{"compound": "amorphous HfO2 surface with an OH density of 6.7 nm⁻²", "system": "reaction C6H5S* + H* → PhSH at a full inhibitor layer of benzenethiol (bound by PhSH + OH* → C6H5S* + H2O; 4.2 per nm²), supercell area of 1.19 nm²", "method": "r2SCAN+rVV10", "remark": "one patch of a glass that a learned potential made", "Bader net atomic charge of the reacting Hf at the saddle point [e]": 2.56, "Bader net atomic charge of the reacting O at the saddle point [e]": -1.31, "Bader net atomic charge of the reacting H at the saddle point [e]": 0.38, "Bader net atomic charge of the reacting S at the saddle point [e]": -0.35}